| Crystal | Space group | Case | Theory | Remark | Result |
|---|---|---|---|---|---|
| Co₂As₂O₇ | #1 | - | PBEsol | not the ground state | lattice parameter a 4.833 Å; unit cell dimension b 5.287 Å; length of lattice vector c 5.302 Å |
| TiCoSi4 | R-3m | Al substituting for Si (6-fold site), 1 in 16 | PET-OMat-S (machine-learned potential) | - | substitution energy E_sub -0.07 eV |
| Ti4C2SbP | P-6m2 | neutral P vacancy, 32-atom cell | LDA | - | electronic density of states near the Fermi level (within about 0.4 eV) 0.564 states/eV per atom |
| LaAuZn2Ge | I4mm | (100) surface, 8.5 Å film | AM05 | - | electronic density of states near the Fermi level (within about 0.2 eV) 0.491 states/eV per atom |
| ordered Hf₁.₅Zr₀.₅Rh(110) surface | #123 | 9.2 Å film | r²SCAN+D3(BJ)+SOC | - | electronic density of states near the Fermi level (within about 0.2 eV) 0.716 states/eV per atom |
| Co2ZrSi2 | I4/mmm | - | BLYP | - | electronic density of states near the Fermi level (within about 0.4 eV) 0.566 states/eV per atom |
| In₂SnO₅(001) surface | #63 | 15.7 Å film | r²SCAN+rVV10 | - | E_vac − E_CBM 5.19 eV |
| Ga₆P₅As | #157 | - | PBEsol | - | bulk elastic modulus 82 GPa |